{"formula": "La3ZrSb5", "sg": "P63/mcm", "case": "r2SCAN structure", "xc": "PBEsol + Boltzmann transport with a constant mean free path", "remark": "the same calculation in r2SCAN missed its lab check; without dispersion, so weakly bound layers or chains may lie too far apart; may not be converged; so anisotropic that a polycrystal's value can lie far from the mean", "295 K ordinary Hall coeff. (low field, B along a, − for electrons, + for holes) [×10⁻¹⁰ m³/C]": 11.7, "low-field ordinary Hall coefficient RH at 295 K for B ∥ c [×10⁻¹⁰ m³/C]": -9.15, "ordinary Hall effect (OHE) coefficient averaged over orientations at 295 K (weak field, negative for electrons) [×10⁻¹⁰ m³/C]": 4.76}
{"formula": "La1 Pt5", "sg": "P6/mmm", "case": "r2SCAN structure", "xc": "r2SCAN + Boltzmann transport with a constant relaxation time", "remark": "this method missed its lab check on Hall coefficients for a constant mean free path; so anisotropic that a polycrystal's value can lie far from the mean", "295 K ordinary Hall coeff. (low field, B along a, − for electrons, + for holes) [×10⁻¹⁰ m³/C]": 0.453, "low-field ordinary Hall coefficient RH at 295 K for B ∥ c [×10⁻¹⁰ m³/C]": 3.11, "ordinary Hall effect (OHE) coefficient averaged over orientations at 295 K (weak field, negative for electrons) [×10⁻¹⁰ m³/C]": 1.34}
{"formula": "Ba1 Ga2 Pt2", "sg": "P21/c", "case": "r2SCAN structure, axes b < c < a", "xc": "PBEsol + Boltzmann transport with a constant relaxation time", "remark": "the same calculation in r2SCAN missed its lab check on Hall coefficients for a constant mean free path; a component's sign depends on the scattering that is assumed; so anisotropic that a polycrystal's value can lie far from the mean", "ordinary Hall effect (OHE) coefficient averaged over orientations at 295 K (weak field, negative for electrons) [×10⁻¹⁰ m³/C]": 8.45}
{"formula": "C14 Laves phase Na2Ba", "sg": "P63/mmc", "case": "r2SCAN structure", "xc": "LAK + Boltzmann transport with a constant relaxation time", "remark": "the same calculation in r2SCAN missed its lab check on Hall coefficients for a constant mean free path; a lower, magnetic state may exist", "295 K ordinary Hall coeff. (low field, B along a, − for electrons, + for holes) [×10⁻¹⁰ m³/C]": -3.15, "low-field ordinary Hall coefficient RH at 295 K for B ∥ c [×10⁻¹⁰ m³/C]": -6.47, "ordinary Hall effect (OHE) coefficient averaged over orientations at 295 K (weak field, negative for electrons) [×10⁻¹⁰ m³/C]": -4.26}
{"formula": "In4 Li5", "sg": "P-3m1", "case": "r2SCAN structure", "xc": "LAK + Boltzmann transport with a constant mean free path", "remark": "the same calculation in r2SCAN missed its lab check", "295 K ordinary Hall coeff. (low field, B along a, − for electrons, + for holes) [×10⁻¹⁰ m³/C]": 5.82, "low-field ordinary Hall coefficient RH at 295 K for B ∥ c [×10⁻¹⁰ m³/C]": 11.6, "ordinary Hall effect (OHE) coefficient averaged over orientations at 295 K (weak field, negative for electrons) [×10⁻¹⁰ m³/C]": 7.75}
{"formula": "Al2 C1 Ta3", "sg": "P4132", "case": "r2SCAN structure", "xc": "HSE06 + Boltzmann transport with a constant relaxation time", "remark": "the same calculation in r2SCAN missed its lab check on Hall coefficients for a constant mean free path", "ordinary Hall effect (OHE) coefficient at 295 K (weak field, negative for electrons) [×10⁻¹⁰ m³/C]": -8.68}
{"formula": "P4 Ru6 Sc1", "sg": "P-6m2", "case": "r2SCAN structure", "xc": "LAK + Boltzmann transport with a constant relaxation time", "remark": "the same calculation in r2SCAN missed its lab check on Hall coefficients for a constant mean free path; a component's sign depends on the scattering that is assumed; so anisotropic that a polycrystal's value can lie far from the mean", "295 K ordinary Hall coeff. (low field, B along a, − for electrons, + for holes) [×10⁻¹⁰ m³/C]": -1.24, "low-field ordinary Hall coefficient RH at 295 K for B ∥ c [×10⁻¹⁰ m³/C]": 4.76, "ordinary Hall effect (OHE) coefficient averaged over orientations at 295 K (weak field, negative for electrons) [×10⁻¹⁰ m³/C]": 0.762}
{"formula": "FeB-type TiSi", "sg": "Pnma", "case": "r2SCAN structure, axes b < c < a", "xc": "LAK + Boltzmann transport with a constant relaxation time", "remark": "the same calculation in r2SCAN missed its lab check on Hall coefficients for a constant mean free path; a component's sign depends on the scattering that is assumed", "295 K ordinary Hall coeff. (low field, B along a, − for electrons, + for holes) [×10⁻¹⁰ m³/C]": -12.0, "ordinary RH at 295 K (H ∥ b, low-field limit, negative if electron-like) [×10⁻¹⁰ m³/C]": -26.6, "low-field ordinary Hall coefficient RH at 295 K for B ∥ c [×10⁻¹⁰ m³/C]": -4.79, "ordinary Hall effect (OHE) coefficient averaged over orientations at 295 K (weak field, negative for electrons) [×10⁻¹⁰ m³/C]": -14.5}
{"formula": "Ba", "sg": "Cmcm", "case": "r2SCAN structure, axes a < c < b", "xc": "r2SCAN+SOC + Boltzmann transport with a constant relaxation time", "remark": "the same calculation in r2SCAN missed its lab check on Hall coefficients for a constant mean free path; the structure isn't fully relaxed; the lattice has imaginary phonons at 295 K in one or more functionals", "295 K ordinary Hall coeff. (low field, B along a, − for electrons, + for holes) [×10⁻¹⁰ m³/C]": 4.32, "ordinary RH at 295 K (H ∥ b, low-field limit, negative if electron-like) [×10⁻¹⁰ m³/C]": 5.57, "low-field ordinary Hall coefficient RH at 295 K for B ∥ c [×10⁻¹⁰ m³/C]": 36.7, "ordinary Hall effect (OHE) coefficient averaged over orientations at 295 K (weak field, negative for electrons) [×10⁻¹⁰ m³/C]": 15.5}
{"formula": "B2 NiAl", "case": "r2SCAN structure", "xc": "PBEsol + Boltzmann transport with a constant mean free path", "remark": "the same calculation in r2SCAN missed its lab check", "ordinary Hall effect (OHE) coefficient at 295 K (weak field, negative for electrons) [×10⁻¹⁰ m³/C]": 0.580}
{"formula": "LuNi4Sn", "sg": "F-43m", "case": "r2SCAN structure", "xc": "LAK + Boltzmann transport with a constant relaxation time", "remark": "the same calculation in r2SCAN missed its lab check on Hall coefficients for a constant mean free path", "ordinary Hall effect (OHE) coefficient at 295 K (weak field, negative for electrons) [×10⁻¹⁰ m³/C]": 2.47}
{"formula": "NbNiP", "sg": "Pnma", "case": "r2SCAN structure, axes b < a < c", "xc": "LAK + Boltzmann transport with a constant relaxation time", "remark": "the same calculation in r2SCAN missed its lab check on Hall coefficients for a constant mean free path; the mean Hall coefficient's sign depends on the scattering that is assumed", "295 K ordinary Hall coeff. (low field, B along a, − for electrons, + for holes) [×10⁻¹⁰ m³/C]": 2.93, "ordinary RH at 295 K (H ∥ b, low-field limit, negative if electron-like) [×10⁻¹⁰ m³/C]": 12.4, "low-field ordinary Hall coefficient RH at 295 K for B ∥ c [×10⁻¹⁰ m³/C]": -31.2, "ordinary Hall effect (OHE) coefficient averaged over orientations at 295 K (weak field, negative for electrons) [×10⁻¹⁰ m³/C]": -5.29}
{"formula": "TiNiSi-type LaPtSn", "sg": "Pnma", "case": "r2SCAN structure, axes b < a < c", "xc": "LAK + Boltzmann transport with a constant relaxation time", "remark": "the same calculation in r2SCAN missed its lab check on Hall coefficients for a constant mean free path; the mean Hall coefficient's sign depends on the scattering that is assumed; so anisotropic that a polycrystal's value can lie far from the mean", "295 K ordinary Hall coeff. (low field, B along a, − for electrons, + for holes) [×10⁻¹⁰ m³/C]": 7.77, "ordinary RH at 295 K (H ∥ b, low-field limit, negative if electron-like) [×10⁻¹⁰ m³/C]": -4.11, "low-field ordinary Hall coefficient RH at 295 K for B ∥ c [×10⁻¹⁰ m³/C]": 6.37, "ordinary Hall effect (OHE) coefficient averaged over orientations at 295 K (weak field, negative for electrons) [×10⁻¹⁰ m³/C]": 3.35}
{"formula": "Ni3In2S2", "sg": "R-3m", "case": "r2SCAN structure", "xc": "LAK + Boltzmann transport with a constant relaxation time", "remark": "the same calculation in r2SCAN missed its lab check on Hall coefficients for a constant mean free path; so anisotropic that a polycrystal's value can lie far from the mean", "295 K ordinary Hall coeff. (low field, B along a, − for electrons, + for holes) [×10⁻¹⁰ m³/C]": -1.36, "low-field ordinary Hall coefficient RH at 295 K for B ∥ c [×10⁻¹⁰ m³/C]": 3.48, "ordinary Hall effect (OHE) coefficient averaged over orientations at 295 K (weak field, negative for electrons) [×10⁻¹⁰ m³/C]": 0.253}
{"formula": "Lu2 Pt1", "sg": "Pnma", "case": "r2SCAN structure, axes b < a < c", "xc": "HSE06 + Boltzmann transport with a constant relaxation time", "remark": "the same calculation in r2SCAN missed its lab check on Hall coefficients for a constant mean free path; a component's sign depends on the scattering that is assumed; so anisotropic that a polycrystal's value can lie far from the mean", "295 K ordinary Hall coeff. (low field, B along a, − for electrons, + for holes) [×10⁻¹⁰ m³/C]": -1.38, "ordinary RH at 295 K (H ∥ b, low-field limit, negative if electron-like) [×10⁻¹⁰ m³/C]": 5.40, "low-field ordinary Hall coefficient RH at 295 K for B ∥ c [×10⁻¹⁰ m³/C]": -0.053, "ordinary Hall effect (OHE) coefficient averaged over orientations at 295 K (weak field, negative for electrons) [×10⁻¹⁰ m³/C]": 1.32}
{"formula": "In2 Li1 Rh1", "sg": "Fm-3m", "case": "r2SCAN structure", "xc": "LAK + Boltzmann transport with a constant relaxation time", "remark": "the same calculation in r2SCAN missed its lab check on Hall coefficients for a constant mean free path", "ordinary Hall effect (OHE) coefficient at 295 K (weak field, negative for electrons) [×10⁻¹⁰ m³/C]": 1.10}
{"formula": "Ir2Al9", "sg": "P21/c", "case": "r2SCAN structure, axes a < b < c", "xc": "r2SCAN + Boltzmann transport with a constant relaxation time", "remark": "this method missed its lab check on Hall coefficients for a constant mean free path; a component's sign depends on the scattering that is assumed", "ordinary Hall effect (OHE) coefficient averaged over orientations at 295 K (weak field, negative for electrons) [×10⁻¹⁰ m³/C]": 0.787}
{"formula": "TiP-type ZrAs", "sg": "P63/mmc", "case": "r2SCAN structure", "xc": "r2SCAN + Boltzmann transport with a constant relaxation time", "remark": "this method missed its lab check on Hall coefficients for a constant mean free path", "295 K ordinary Hall coeff. (low field, B along a, − for electrons, + for holes) [×10⁻¹⁰ m³/C]": -17.5, "low-field ordinary Hall coefficient RH at 295 K for B ∥ c [×10⁻¹⁰ m³/C]": -6.48, "ordinary Hall effect (OHE) coefficient averaged over orientations at 295 K (weak field, negative for electrons) [×10⁻¹⁰ m³/C]": -13.8}
{"formula": "Ba1 Cu1 P1", "sg": "P63/mmc", "case": "r2SCAN structure", "xc": "PBEsol + Boltzmann transport with a constant mean free path", "remark": "the same calculation in r2SCAN missed its lab check; the mean Hall coefficient's sign depends on the scattering that is assumed; so anisotropic that a polycrystal's value can lie far from the mean", "295 K ordinary Hall coeff. (low field, B along a, − for electrons, + for holes) [×10⁻¹⁰ m³/C]": -25.6, "low-field ordinary Hall coefficient RH at 295 K for B ∥ c [×10⁻¹⁰ m³/C]": 17.2, "ordinary Hall effect (OHE) coefficient averaged over orientations at 295 K (weak field, negative for electrons) [×10⁻¹⁰ m³/C]": -11.3}
{"formula": "N1 Ta2", "sg": "P-3m1", "case": "r2SCAN structure", "xc": "r2SCAN+SOC + Boltzmann transport with a constant relaxation time", "remark": "the same calculation in r2SCAN missed its lab check on Hall coefficients for a constant mean free path", "295 K ordinary Hall coeff. (low field, B along a, − for electrons, + for holes) [×10⁻¹⁰ m³/C]": -1.31, "low-field ordinary Hall coefficient RH at 295 K for B ∥ c [×10⁻¹⁰ m³/C]": -1.17, "ordinary Hall effect (OHE) coefficient averaged over orientations at 295 K (weak field, negative for electrons) [×10⁻¹⁰ m³/C]": -1.26}
{"formula": "Au2 Sr1", "sg": "Imma", "case": "r2SCAN structure, axes a < b < c", "xc": "LAK + Boltzmann transport with a constant mean free path", "remark": "the same calculation in r2SCAN missed its lab check", "295 K ordinary Hall coeff. (low field, B along a, − for electrons, + for holes) [×10⁻¹⁰ m³/C]": -3.96, "ordinary RH at 295 K (H ∥ b, low-field limit, negative if electron-like) [×10⁻¹⁰ m³/C]": -1.82, "low-field ordinary Hall coefficient RH at 295 K for B ∥ c [×10⁻¹⁰ m³/C]": -4.23, "ordinary Hall effect (OHE) coefficient averaged over orientations at 295 K (weak field, negative for electrons) [×10⁻¹⁰ m³/C]": -3.34}
{"formula": "B2 Ir5 Mg2 Si1", "sg": "P4/mbm", "case": "r2SCAN structure", "xc": "r2SCAN+SOC + Boltzmann transport with a constant mean free path", "remark": "the same calculation in r2SCAN missed its lab check; the mean Hall coefficient's sign depends on the scattering that is assumed; so anisotropic that a polycrystal's value can lie far from the mean", "295 K ordinary Hall coeff. (low field, B along a, − for electrons, + for holes) [×10⁻¹⁰ m³/C]": 4.35, "low-field ordinary Hall coefficient RH at 295 K for B ∥ c [×10⁻¹⁰ m³/C]": -5.26, "ordinary Hall effect (OHE) coefficient averaged over orientations at 295 K (weak field, negative for electrons) [×10⁻¹⁰ m³/C]": 1.15}
{"formula": "Ir1 Nb1", "sg": "Pmma", "case": "r2SCAN structure, axes b < c < a", "xc": "LAK + Boltzmann transport with a constant relaxation time", "remark": "the same calculation in r2SCAN missed its lab check on Hall coefficients for a constant mean free path", "295 K ordinary Hall coeff. (low field, B along a, − for electrons, + for holes) [×10⁻¹⁰ m³/C]": 1.28, "ordinary RH at 295 K (H ∥ b, low-field limit, negative if electron-like) [×10⁻¹⁰ m³/C]": 1.51, "low-field ordinary Hall coefficient RH at 295 K for B ∥ c [×10⁻¹⁰ m³/C]": 0.757, "ordinary Hall effect (OHE) coefficient averaged over orientations at 295 K (weak field, negative for electrons) [×10⁻¹⁰ m³/C]": 1.18}
{"formula": "Ag16 Ca6 N1", "sg": "Im-3m", "case": "r2SCAN structure", "xc": "r2SCAN + Boltzmann transport with a constant relaxation time", "remark": "this method missed its lab check on Hall coefficients for a constant mean free path; the mean Hall coefficient's sign depends on the scattering that is assumed", "ordinary Hall effect (OHE) coefficient at 295 K (weak field, negative for electrons) [×10⁻¹⁰ m³/C]": -1.46}